DFT results

Task: estimate the r²SCAN+rVV10 result for a near-interface O vacancy in interface model 2 of SiO2 on Si(001) (1.4 Å into the Si from interface 1, total charge 0, reaction: Si-Si + HCl → Si-Cl + H-Si) (remark: one path at one site in one model; may include a change elsewhere in the stack; not checked against measurements).
Answer: forward reaction barrier 1.30 eV, reverse activation energy 1.34 eV and energy difference between final and initial states, E_f − Ei -0.04 eV

Q: What does HISS give for a regular O atom near the interface of Al2O3 on cation-terminated In0.5Ga0.5As(001) (0.5 Å into the amorphous Al2O3 from interface 1, the upper cation-terminated (001) face of In0.5Ga0.5As against Al2O3, total charge +1, reaction: H in a bond of the channel → H on the interface's O) (remark: one path at one site in one model; the bonds that change differ from those named; not checked against measurements)?
A: The forward reaction barrier is 1.01 eV.

Q: What does r2SCAN give for an ordinary bond between two Ge atoms close to where nitrided GeO2 meets the (001) face of germanium (1.1 Å into the Ge from interface 2, total charge 0, reaction: among the atoms of Ge-Ge + NH3, a step that breaks Ge-N, Ge-Ge and N-H and forms Ge-H, Ge-H, Ge-O and Ge-N) (remark: one path at one site in one model; a more direct path may be much lower; an end point may not be fully relaxed; more than one step, with one saddle converged; the path dips below its start; not checked against measurements)?
A: The forward reaction barrier is 1.69 eV.

Q: What does HSE06 give for a dangling bond on an As atom bonded to two Ga and one Al, close to the interface of As-terminated GaAs(001) with Al2O3 (1.0 Å into the GaAs from interface 2, the lower As-terminated (001) face of GaAs against Al2O3, total charge 0, reaction: As-H → bare As + H on a nearby anion) (remark: one path at one site in one model; not checked against measurements)?
A: The forward reaction barrier is 1.82 eV, the reverse activation energy is 0.56 eV and the energy difference between final and initial states, E_f − Ei is 1.25 eV.

Task: estimate the r2SCAN result for a Si dangling bond (backed by three O) near the interface of SiO2 on Si0.5Ge0.5(001) strained to Si (3.6 Å into the amorphous SiO2 from interface 2, total charge 0, reaction: Si-H + H2O → Si-OH + H2) (remark: one path at one site in one model; an end point may not be fully relaxed; not checked against measurements).
Answer: forward reaction barrier 1.51 eV

Q: What does HSE06 give for a Si dangling bond (backed by three Si) near the interface of HfSiO4 on Si(001) (0.5 Å into the Si from interface 2, the lower (001) face of Si against HfSiO4, total charge 0, reaction: Si-H + H2O → Si-OH + H2) (remark: one path at one site in one model; an end point may not be fully relaxed; not checked against measurements)?
A: The forward reaction barrier is 1.29 eV, the reverse activation energy is 1.70 eV and the energy difference between final and initial states, E_f − Ei is -0.42 eV.

Q: What does RPBE give for an Ga3≡N• dangling bond near the Al2O3/GaN(0001) interface (1.0 Å into the GaN from interface 2, the N face, (000-1), of GaN against Al2O3, total charge 0, reaction: N-H → bare N + H on a nearby anion) (remark: one path at one site in one model; not checked against measurements)?
A: The forward reaction barrier is 1.62 eV, the reverse activation energy is 0.06 eV and the energy difference between final and initial states, E_f − Ei is 1.57 eV.

Task: estimate the RPBE result for Si dangling bond back-bonded to two Si and one O near the Al2O3/Si(001) interface (0.6 Å into the Si from interface 1, the upper (001) face of Si against Al2O3, total charge 0, reaction: among the atoms of Si-H + HCl, a step that breaks Si-H and O-H and forms Si-Cl, Al-O and H-H) (remark: one path at one site in one model; a more direct path may be much lower; not checked against measurements).
Answer: forward reaction barrier 0.87 eV

Task: estimate the r²SCAN+rVV10 result for a (Al2Ga)≡N• dangling bond near the SiO2/polar Al0.25Ga0.75N interfaces (0.8 Å into the Al0.25Ga0.75N from interface 2, the N face, (000-1), of Al0.25Ga0.75N against SiO2, total charge 0, reaction: N-H + H′2 → N-H′ + HH′) (remark: one path at one site in one model; not checked against measurements).
Answer: forward reaction barrier 1.51 eV, reverse activation energy 1.51 eV and energy difference between final and initial states, E_f − Ei 0.00 eV

Task: estimate the HSE06 result for a Ge dangling bond backed by two Si and one Ge near the interface of SiO2 on relaxed Si0.25Ge0.75(001) (0.9 Å into the Si0.25Ge0.75 from interface 1, total charge 0, reaction: Ge-H + H2O → Ge-OH + H2) (remark: one path at one site in one model; the reactants have a lower arrangement; not checked against measurements).
Answer: forward reaction barrier 1.85 eV

Task: estimate the LC-ωPBE result for a Si dangling bond (backed by three Si, a centre of the Pb family) near the interface of SiO2 on Si0.75Ge0.25(110) strained to Si (0.7 Å into the Si0.75Ge0.25 from interface 2, total charge 0, reaction: Si• + HF → Si-F + H) (remark: one path at one site in one model; the released atom ends up bonded, not free; not checked against measurements).
Answer: forward reaction barrier 1.16 eV, reverse activation energy 1.25 eV and energy difference between final and initial states, E_f − Ei -0.08 eV

Task: estimate the HSE06 result for regular Si–O bond, near-interface, SiO2 on 4H-SiC polar faces, model #4 (1.4 Å into the amorphous SiO2 from interface 1, the Si face, (0001), of 4H-SiC against SiO2, total charge 0, reaction: Si-O + H2O → Si-OH + H-O) (remark: one path at one site in one model; not checked against measurements).
Answer: forward reaction barrier 1.51 eV, reverse activation energy 0.64 eV and energy difference between final and initial states, E_f − Ei 0.88 eV